Computed values

polar orthorhombic (Pca21) Hf0.5Zr0.5O2 with Y on 6.25% of the cation sites, Sc on 6.25% of the cation sites and compensating vacancies on 3.12% of the O sites, stress-free, one quasi-random Hf14Zr14Y2Sc2O62 cell, single domain, axis 1 the long one and 3 along the polarization as counted from fluorite by PBEsol (remark: not checked against measurements; the polar phase is strongly distorted) => C44 55 GPa, C55 41 GPa, C66 75 GPa
HfO2:Cr (Pca2₁, 18.8% cation-site substitution, 4.69% of O sites vacant for charge balance), at zero stress, single quasirandom Hf26Cr6O61 supercell without domain walls, tensor axes: 1 long axis, 3 along P (P = 0 in fluorite) by LDA (remark: not checked against measurements) => C44 83 GPa, C55 52 GPa, C66 88 GPa
HfO2:Sc (Pca2₁, 6.25% cation-site substitution, 1.56% of O sites vacant for charge balance), ε_biax = -3%, (111) film, one Hf30Sc2O63 SQS, monodomain, axes: 1 long, 3 along P (P = 0 in fluorite) by LDA (remark: not checked against measurements) => C44 91 GPa, C55 102 GPa, C66 141 GPa
polar orthorhombic (Pca21) Hf0.75Zr0.25O2 with Ga on 6.25% of the cation sites and compensating vacancies on 1.56% of the O sites, stress-free, one quasi-random Hf23Zr7Ga2O63 cell, single domain, axis 1 the long one and 3 along the polarization as counted from fluorite by HSE06 (remark: not checked against measurements) => C44 81 GPa, C55 63 GPa, C66 105 GPa